At the DFT (LDA) level, MnFe3N4 (space group Pc) (remark: doubtful: the average over energy may be far from the value at the Fermi level itself, and can even change the other way) shows a density of states within about 0.4 eV of the Fermi energy of 0.793 states/eV per atom.
At the PET-MAD-S 1.6 (machine-learned potential) level, NbInF3 (space group Pm-3m) shows an E_form of -1.89 eV/atom.
At the DFT-PBEsol level, Fe3AlSiGe (space group P4mm) shows a volume of 11.1 Å³/atom.
At the PBEsol+DMFT level, CaMn2P2 (space group I4/mmm) (+0.5% biaxial strain in the (001) plane) shows a highest long-lived on-site d-electron moment in the paramagnetic (PM) phase of 0.989 μB, a largest equal-time local magnetic moment of any d shell of 2.111 μB and a quasiparticle mass renormalisation of 2.337.
According to HISS, C2H4N2NiS4 (space group P21/c) (remark: doubtful) has a CBM effective mass of 2.66 m0.
According to r²SCAN+rVV10, carbon dioxide (space group Fm-3m) has a density of states within about 0.2 eV of the Fermi energy of 0.630 states/eV per atom, an avg. Fermi velocity vF of 4.138 10⁵ m/s and an energy relative to the P42/mnm phase of 3813 meV atom⁻¹.
At the OFR2 level, CdInPS (space group R3m) shows a volume of 25.2 Å³/atom.
At the DFT-HSE06 level, CaLiGa3 (space group I-4m2) (-4.5% [100] uniaxial strain) shows a density of states within about 0.2 eV of the Fermi energy of 0.285 states/eV per atom, a strain energy per atom of 5.120 meV atom⁻¹ and a uniaxial tensile stress (negative in compression) of -1.856 GPa.